Simulation summary

| formula | space group | case | expt. | theory | result |
|---|---|---|---|---|---|
| Zn4HgSTe4(11-20) surface | R3m, No. 160 | 8.5 Å film | - | EV93 | E_vac − E_VBM 5.0 eV |
| Pt-Cu compound Pt2Cu | I4/mmm, No. 139 | (001) facet, 22.3 Å film | - | HSE12 | theoretical E_gap 0.0 eV |
| Sr-Al-Sn compound Sr3Al2Sn4 | C2/m, No. 12 | - | - | GGA-PBEsol | bulk modulus B 42 GPa |
| Pt-Ni-Zn compound PtNiZn3 | C2/c, No. 15 | (001) facet, 8.6 Å film | - | GGA-PBEsol | average DOS within approximately ±0.2 eV of the Fermi level 0.401 states/eV per atom |
| TiHf2Se4Te2 | C2/m, No. 12 | La(Hf) defect, 1 in 6 | - | rVV10 | substitution energy -0.2 eV |
| Mg-Zn-In compound Mg3ZnIn2 | P4/mmm, No. 123 | - | - | HSE | average DOS within approximately ±0.4 eV of the Fermi level 0.326 states/eV per atom |
| strontium germanide (Sr5Ge3) | I4/mcm, No. 140 | - | - | N12 | average DOS within approximately ±0.4 eV of the Fermi level 0.600 states/eV per atom |
| gamma-magnesium orthogermanate | - | Cu(Ge) defect, 12.5% Cu | Mg2GeO4 (spinel, Fd-3m): optical gap 5.1 eV (film, spectroscopic ellipsometry) | HISS | theoretical largest gap near EF 3.815 eV; theoretical occupied-unoccupied gap 2.695 eV; M_tot per cell 3 Bohr magnetons; max. atomic spin moment ms 1.155 Bohr magnetons |